Calculated properties

Task: estimate the r²SCAN+rVV10 result for C2/m CuAl(001) grown on Pm-3m SrTiO3(100).
Answer: shortest distance across 1.86 Å and interface dipole -0.12 eV

Q: What does r²SCAN+rVV10 give for P21/c MoO2(010) on Fm-3m ZrO2(111)?
A: The shortest distance across is 1.80 Å and the interface dipole is 1.08 eV.

Task: estimate the r²SCAN+rVV10 result for Cmcm ZrGe2(021) grown on P2_13 ZrOS(110).
Answer: shortest distance across 2.08 Å and interface dipole 0.13 eV

Q: What does r²SCAN+rVV10 give for P4/nmm ThOTe(001) grown on Fd-3m MgAl2O4(100)?
A: The shortest distance across is 2.41 Å and the interface dipole is -0.11 eV.

Task: estimate the r²SCAN+rVV10 result for Fddd TiGe2(111) on I4/mmm Ba2ZrS4(001).
Answer: shortest distance across 2.33 Å and interface dipole 1.51 eV

Q: What does r²SCAN+rVV10 give for P6_3/mmc Co(0001) grown on F-43m GaSb(110)?
A: The shortest distance across is 2.41 Å and the interface dipole is 0.73 eV.

Q: What does r²SCAN+rVV10 give for Im-3m Nb(110) grown on Cc Cu2SiSe3(010)?
A: The shortest distance across is 2.48 Å and the interface dipole is -0.06 eV.

Task: estimate the r²SCAN+rVV10 result for I4/mcm Mo2B(211) grown on Pm-3m SrZrO3(100).
Answer: shortest distance across 2.14 Å and interface dipole 2.07 eV

Q: What does r²SCAN+rVV10 give for Fm-3m Ni(111) grown on F-43m BP(111)B?
A: The shortest distance across is 1.92 Å and the interface dipole is 0.35 eV.

Q: What does r²SCAN+rVV10 give for Fm-3m Ag(100) grown on P4_2/mnm FeF2(001)?
A: The shortest distance across is 2.62 Å and the interface dipole is 0.65 eV.

Q: What does r²SCAN+rVV10 give for P6_3/mmc Ti2GaN(0001) grown on F-43m SiGe(110)?
A: The shortest distance across is 2.49 Å and the interface dipole is 0.08 eV.

Task: estimate the r²SCAN+rVV10 result for P-3m1 SrMg2Bi2(10-11) on R-3m B(10-11).
Answer: shortest distance across 2.16 Å

Task: estimate the r²SCAN+rVV10 result for Fm-3m LaSe(100) grown on Pbca HfO2(001).
Answer: shortest distance across 2.27 Å and interface dipole -1.65 eV

Task: estimate the r²SCAN+rVV10 result for Im-3m W(100) grown on I4/mmm Ba4As2O(001).
Answer: shortest distance across 2.60 Å and interface dipole 1.98 eV

Task: estimate the r²SCAN+rVV10 result for Fd-3m TiW(110) [bcc (110)] grown on Cc Cu2GeS3(010).
Answer: shortest distance across 2.37 Å and interface dipole 0.00 eV

Q: What does r²SCAN+rVV10 give for I4_1md NbP(101) grown on I4/mcm TlSe(110)?
A: The shortest distance across is 2.23 Å and the interface dipole is 0.21 eV.